Simulation summary

compound; symmetry; theory; maximum local spin moment [μ_B]
CdGeFe2O5; P2_1/m, #11; r²SCAN; 3.680